| Compound | Symmetry | Case | Method | Remark | Result |
|---|---|---|---|---|---|
| α-cristobalite SiO2(101) with 4.9 single silanols per nm² | - | band of the O-H stretch of weakly hydrogen-bonded OH bonded to Si (one mode per cell) at the reacting site before the step O-SiMe3* + SiH2Cl2 → O-SiH2Cl* + SiMe3Cl (earlier: SiMe3(NMe2) binds at O-H and loses NMe2 as HNMe2), 1.6 nm² cell | r²SCAN+rVV10 | such values missed their lab check in r2SCAN+rVV10; rough for a hydrogen-bonded group | anharmonic frequency (Morse estimate) 3497 cm⁻¹ |
| α-AlF3(01-12), five-coordinated site | - | reaction Al(acnac)* + F* + Hacnac(g) → Al(acnac)2* + HF(g) (acnac = 4-iminopent-2-en-2-olate) at a top Al atom (originally bonded to 5 F), periodic surface cell, 1.92 nm² in area | HSE06-D3(BJ)//r²SCAN+rVV10 | not checked against measurements; a state may be metastable | reaction energy of ligand uptake 0.52 eV |
| RhH(CO)4 on CO-precovered Rh(111) (7.9 CO/nm²) | - | slab area 1.01 × 10⁻¹⁴ cm² per cell | r²SCAN+rVV10//rev-vdW-DF2 | the same calculation in rev-vdW-DF2 missed its lab check on clean surfaces; a bond is so stretched that an adsorbate may be little more than its pieces; a ligand is bound by another atom than usual; a pose with a barely broken bond is lower; an adsorbed state may be short-lived; the slab's lower magnetic state isn't used | adsorption energy (negative values indicate binding) -3.31 eV |
| gas-phase dissociation BMe3(thf) → BMe2(thf) + CH3 | - | thf: tetrahydrofuran | B2GP-PLYP-D3(BJ)//ωB97X-D3(BJ) | not checked against measurements | bond dissociation energy at 0 K 4.15 eV |
| non-crystalline In-Zn oxide of metal composition In:Zn = 1:2 | - | In atom (with a share of the trapped electrons; neighbours O at 2.09, 2.19, 2.23 and 2.26 Å; nearest metal Zn at 2.94 Å; 1.9 Å from the defect) at an O vacancy (charge 0; the missing O was bonded to 1 In and 2 Zn; nearest metals Zn at 1.6 Å, Zn at 1.6 Å, In at 1.9 Å, Zn at 3.3 Å and Zn at 3.4 Å) | HSE06 ΔSCF on r²SCAN geometries | not checked against measurements; a learned potential made the glass | XPS chemical shift ΔEb of the In 3d level relative to its mean in the defect-free film 0.09 eV |
| hydroxylated (0001) surface of α-Al2O3 with a bridging OH density of 15.3 nm⁻² | - | surface O atom (bonded to 2 Al, and to Sb of the adsorbate; accepting an H bond from O; level with the adsorbate-free surface's top heavy atom) beside the adsorbed product of the step O-H* + Sb(OEt)3 → O-Sb(OEt)2* + EtOH, surface coverage 0.73 nm⁻² | r²SCAN+rVV10 | the product may have lower forms | shortest O–Al bond length 1.82 angstrom; max. O-Al bond distance 1.93 angstrom; length of the O-Sb bond to the adsorbed species 1.94 angstrom; acceptor···H separation in the H bond accepted from O–H 2.15 angstrom |
| TiN(100), initially bare, with N swapped for 3 Cl at 5.6 nm⁻² | - | recoil ejection of TiCl3 from the surface, 0.7788 eV kick of the TiCl3 group as a whole away from the surface along its normal, attached through 2 Ti-Cl bonds, Ti 1.39 Å below the topmost atom, 0.71 nm² cell at 0 K, one trajectory, fragment = kicked atoms with any co-departing ligands, minus dropped ones | r²SCAN molecular dynamics | may be off, as the trajectory didn't conserve energy well | sphere-integrated spin magnetization of the escaping fragment at 66.94 fs 0.00 μ_B; sphere-integrated spin magnetization of the escaping fragment at 210.09 fs 0.00 μ_B; sphere-integrated spin magnetization of the escaping fragment at 381.32 fs 0.00 μ_B; sphere-integrated spin magnetization of the escaping fragment at 541.31 fs 0.00 μ_B |
| cobalt disilicide | Fm-3m | CaF2-type, under pure shear stress on (111) along [11-2] | r2SCAN | past the first instability in r2SCAN | strain along the plane normal under 21% shear -1.8 %; strain along the plane normal under 24.5% shear -2.7 %; strain along the plane normal under 28% shear -3.1 %; strain along the plane normal under 31.5% shear -2.8 %; strain along the plane normal under 33.2% shear -2.3 %; strain along the plane normal under 35% shear -1.6 % |
| aniline adsorbed on Ge(111), with one H on each top Ge atom | - | coverage 0.80 per nm², intact | rev-vdW-DF2//r²SCAN+rVV10 | not checked against measurements | E_ads (negative for stable adsorption) -0.39 eV |
| HfO2/SiO2 bilayer on (001)-oriented Si0.75Ge0.25 epitaxially strained to the Si lattice | - | O atom (bonded to 2 Si at 1.61 to 1.62 Å with an angle of 142°; 4.8 Å from the defect's centre; 1.1 Å into the amorphous SiO2 from the Si0.75Ge0.25/SiO2 interface at the channel's upper face) at a Si vacancy with added 3 H (charge +1; 2.9 Å into the Si0.75Ge0.25 from the Si0.75Ge0.25/SiO2 interface at the channel's upper face) in a stack | HSE06 | one small model of the interface; the alloy is an ordered stand-in | net charge on O from ground-state IAO population analysis -0.90 e |
| aqueous cleavage of the Si-O bond of Si-OH at a corner of the cube Si8O12, whose other corners bear H (a cluster model of SiO2) by water (helped by H3PO4) | - | 3 additional explicit water molecules, 1 M etchant, associative pathway, not the lowest path found | r²SCAN-D4/SMD//B3LYP-D4 | this method missed its lab check | Gibbs free energy of activation ΔG‡ at 25 °C for the greatest climb from the reactants or any previously reached minimum 73.3 kJ/mol |
| first transition state in the aqueous cleavage of the Si-O bond of Si(C6H5)(OH)2-OSiH3 (a cluster model of a low-k film or a silane's monolayer) by water | - | 3 further explicit waters, in pure water, associative path; at this point: Si-O forms | B3LYP-D4/C-PCM | - | Si–O distance to the leaving group 1.696 angstrom; magnitude of the imaginary vibrational frequency 80 cm⁻¹; silicon–oxygen separation along the forming bond 2.245 angstrom; angle between the incoming and leaving groups at the reaction center 176 deg |
| non-crystalline Ga-Zn oxide of metal composition Ga:Zn = 1:1 | - | Zn atom (bonded to 4 O at 1.85 to 2.03 Å), no defects, quench #7 | LAK on r²SCAN geometries | such values missed their lab check; a learned potential made the glass | C_Q(⁶⁷Zn) -23.6 MHz |
| clean Ta-terminated θ-TaN(0001) surface with an adsorbed Mn_2 cluster | - | most favorable lying-down configuration | PBEsol | its magnetic state differs between methods | closest Mn···Mn contact within the cluster 2.15 angstrom; minimum distance to surface Ta atoms 2.44 angstrom; sum of the Bader charges of the cluster atoms -0.54 e; cluster net spin magnetic moment from Hirshfeld analysis 4.7 μ_B; adhesion energy relative to the free cluster frozen in its supported geometry (positive = bound) 7.44 eV |
| m-zirconium oxide | - | calcium-on-zirconium substitution, charge -1, spin 1/2, about C1 symmetry, nucleus: Zr with 7 O at 2.03 to 2.31 Å, 4.55 Å from the atom with the most spin | DD-PBE0 on HSE06 geometries | this charge is never the stable one; the isotropic part lacks core polarization | anisotropic component (A∥ − A_iso)/2 of the ⁹¹Zr hyperfine tensor -0.42 MHz |
| gas-phase reaction Al(CH3O)2(CH3) + CH3OH → Al(CH3O)3 + CH4 | - | - | transition-state theory with Eckart tunneling on PW6B95-D3(BJ)//ωB97X-D3(BJ) | the same calculation in ωB97M-V missed its lab check on rates; overstated, as the saddle lies below the reactants | log₁₀[k∞(100 °C)/(cm³ molec⁻¹ s⁻¹)] -13.6; log₁₀[k∞(200 °C)/(cm³ molec⁻¹ s⁻¹)] -13.8; log₁₀[k∞(300 °C)/(cm³ molec⁻¹ s⁻¹)] -13.9; log₁₀[k∞(400 °C)/(cm³ molec⁻¹ s⁻¹)] -13.9 |